{"compound": "amorphous SiO2 with 4.1 Si-CH3 per nm²", "system": "C atom (in C2H5; bonded to 2 H and C, and to Si of the surface) of reacted AlEt3 (split into C4H10Al (on O) and C2H5 (on Si)), coverage 0.69 per nm²", "method": "HSE06 ΔSCF on r2SCAN+rVV10 geometries", "remark": "not checked against measurements; one small patch, and a learned potential made the glass; other products may be lower", "core-level C 1s binding-energy shift (relative to C bonded to 2 H, C and Al in gaseous AlEt3) [eV]": 0.07}